Simulation summary

formula	symmetry	case	functional	result
RuWN2	No. 123	-	MACE-MPA-0 (machine-learned potential)	C11 203.5 GPa; C12 379.8 GPa; C13 283.1 GPa; C33 658.4 GPa; C44 -34.61 GPa
KSbN2O8	No. 148	(0001) plane strained biaxially by -1.5%	PET-OMat-S (machine-learned potential)	strain energy 2.367 meV atom⁻¹; average in-plane normal stress (+ tensile, − compressive) -2.094 GPa